When neutral antisite Ti on the Ta sublattice (3-fold site) in Ti3Ta3C4Si2 (P-3m1) (relative to the pure elements, supercell of 48 atoms) is calculated with r2SCAN+rVV10 (remark: doubtful: it includes the strain energy of another functional's geometry), the formation enthalpy is -0.77 eV.
We ran PET-OMAD-S (machine-learned potential) on a neutral S vacancy (next to 3 Hg and 1 Zn) in HgZnSSe (Pm) (32-atom cell, from the pure elements) and found that its formation enthalpy is 1.29 eV.
When the neutral Zn self-interstitial in ZnSnO3 (R32) (relative to the pure elements, supercell of 40 atoms) is calculated with N12 (remark: doubtful: it includes the strain energy of another functional's geometry), the formation enthalpy is 2.87 eV.
When neutral antisite Ni on the Hf sublattice (14-fold site) in Hf6NiTe2 (P31m) (relative to the pure elements, supercell of 27 atoms) is calculated with r2SCAN+rVV10 (remark: doubtful: it includes the strain energy of another functional's geometry), the formation enthalpy is 1.21 eV.
We ran DFT (r2SCAN) on a neutral Sc-site vacancy (site 2 of 2) in MgSc2TaN4 (P2/m) (relative to the pure elements, supercell of 32 atoms) and found that its formation enthalpy is 5.22 eV.
We ran DFT (LDA) on a neutral S-site vacancy (site 3 of 4) in Zn6S4SeTe (Cm) (relative to the pure elements, supercell of 36 atoms) (remark: doubtful: it includes the strain energy of another functional's geometry) and found that its formation enthalpy is 4.18 eV.
We ran SOGGA11 on neutral antisite Al on the Rh sublattice in RhCo3Al4 (P4/mmm) (relative to the pure elements, supercell of 32 atoms) (remark: doubtful: it includes the strain energy of another functional's geometry) and found that its formation enthalpy is 2.93 eV.
When neutral antisite Ta on the Nb sublattice (site 2 of 2) in VTaNbC3 (P3m1) (relative to the pure elements, supercell of 48 atoms) is calculated with PET-OMat-S (machine-learned potential), the formation enthalpy is -0.25 eV.
When neutral antisite Zr on the Ag sublattice in ScZrIrAg (F-43m) (relative to the pure elements, supercell of 32 atoms) is calculated with DFT (r2SCAN), the formation enthalpy is 0.62 eV.
When a neutral H-site vacancy in cubic antiperovskite Na3TeH (relative to the pure elements, supercell of 40 atoms) is calculated with r2SCAN+rVV10, the formation enthalpy is 1.30 eV.
When neutral antisite Ti on the Al sublattice (site 2 of 3) in Ti6CuAl5 (Cmmm) (relative to the pure elements, supercell of 36 atoms) is calculated with hybrid DFT (HSE06) (remark: doubtful: it includes the strain energy of another functional's geometry), the formation enthalpy is 1.55 eV.
We ran DFT-PBEsol on a neutral Hg-site vacancy (next to 2 S and 2 Se) in Hg3SSeTe (Imm2) (relative to the pure elements, supercell of 30 atoms) (remark: doubtful) and found that its formation enthalpy is 1.94 eV.
We ran DFT (r2SCAN) on a neutral Re-site vacancy in Rb2ReFCl5 (I4mm) (relative to the pure elements, supercell of 36 atoms) (remark: doubtful: the cell's symmetry or starting geometry may have kept it from a lower structure) and found that its formation enthalpy is 7.96 eV.
We ran PET-OMAD-S (machine-learned potential) on a neutral Te-site vacancy in HfSbTe (C2/m) (relative to the pure elements, supercell of 30 atoms) and found that its formation enthalpy is 2.48 eV.
We ran DFT (r2SCAN) on neutral antisite Ti on the Fe sublattice (site 2 of 3) in Ti4Fe3Pd (P4/mmm) (relative to the pure elements, supercell of 32 atoms) (remark: doubtful) and found that its formation enthalpy is 0.70 eV.
When a neutral Si-site vacancy in LaFe2Si (R3m) (relative to the pure elements, supercell of 32 atoms) is calculated with DFT (r2SCAN), the formation enthalpy is 3.39 eV.
We ran DFT-PBEsol on a neutral Sn-site vacancy in CrSnO2 (R-3m) (relative to the pure elements, supercell of 28 atoms) and found that its formation enthalpy is 0.17 eV.
We ran MACE-MPA-0 (machine-learned potential) on neutral antisite Pt on the Pd sublattice in Sc4RhPt2Pd (R-3m) (relative to the pure elements, supercell of 32 atoms) and found that its formation enthalpy is -0.57 eV.
When a neutral Zn-site vacancy (next to 4 Te) in CdZn3Se2Te2 (Pmm2) (relative to the pure elements, supercell of 32 atoms) is calculated with SevenNet-0 (machine-learned potential), the formation enthalpy is 1.53 eV.
We ran hybrid DFT (HSE06) on a neutral As-site vacancy (site 1 of 6) in InAl3PAs3 (P3m1) (relative to the pure elements, supercell of 48 atoms) (remark: doubtful: it includes the strain energy of another functional's geometry) and found that its formation enthalpy is 4.35 eV.
We ran DFT (r2SCAN) on a neutral La-site vacancy (site 1 of 2) in La2ScZrAs4 (P2/m) (relative to the pure elements, supercell of 32 atoms) and found that its formation enthalpy is 4.47 eV.
When a neutral Sn-on-Pt antisite (site 4 of 4) in Pt9ZnSn2 (P4/mmm) (24-atom cell, from the pure elements) is calculated with hybrid DFT (HSE06) (remark: doubtful: it includes the strain energy of another functional's geometry), the formation enthalpy is -0.63 eV.
When a neutral Ga vacancy (site 4 of 4) in Ga4Al3AsSb6 (P1) (42-atom cell, from the pure elements) is calculated with DFT-PBEsol, the formation enthalpy is 2.05 eV.
When a neutral Ru-site vacancy in Ta2NbRu (Fm-3m) (relative to the pure elements, supercell of 32 atoms) is calculated with DFT (r2SCAN), the formation enthalpy is 5.09 eV.
We ran mBEEF on neutral antisite Al on the Sb sublattice (site 2 of 2) in Al5As3Sb2 (R3m) (relative to the pure elements, supercell of 40 atoms) (remark: doubtful: it includes the strain energy of another functional's geometry) and found that its formation enthalpy is 2.27 eV.
We ran OFR2 on neutral antisite In on the Ga sublattice in CuInGa4O8 (F-43m) (relative to the pure elements, supercell of 28 atoms) (remark: doubtful: it includes the strain energy of another functional's geometry) and found that its formation enthalpy is 1.07 eV.
We ran DFT (r2SCAN) on a neutral Te-site vacancy (site 5 of 5) in Sn2Ge4SeTe5 (Pm) (relative to the pure elements, supercell of 48 atoms) (remark: doubtful) and found that its formation enthalpy is 1.50 eV.
We ran PET-OMAD-S (machine-learned potential) on neutral antisite Zr on the Bi sublattice in Zr4ZnC2Bi (P-6m2) (relative to the pure elements, supercell of 32 atoms) and found that its formation enthalpy is 0.96 eV.
When a neutral Ti vacancy (next to 4 Rh and 10 Ti) in Ti2Rh (Cmcm) (36-atom cell, Ti-rich) is calculated with hybrid DFT (HSE06) (remark: doubtful: it includes the strain energy of another functional's geometry), the formation enthalpy is 2.25 eV.
We ran DFT (r2SCAN) on a neutral O-site vacancy in BaLaO (P4/nmm) (relative to the pure elements, supercell of 24 atoms) and found that its formation enthalpy is 6.62 eV.
When a neutral Ti interstitial in Ti6N2O (P-31m) (27-atom cell, from the pure elements) is calculated with OFR2 (remark: doubtful: it includes the strain energy of another functional's geometry), the formation enthalpy is 5.07 eV.
We ran DFT (LDA) on neutral antisite As on the Al sublattice (site 2 of 5) in Al5NAs4 (Cm) (relative to the pure elements, supercell of 50 atoms) (remark: doubtful: it includes the strain energy of another functional's geometry) and found that its formation enthalpy is 2.30 eV.